crystal; symmetry; functional; theoretical smallest direct gap [eV]
KSnSb; No. 186; HSE06@PBE; 0.521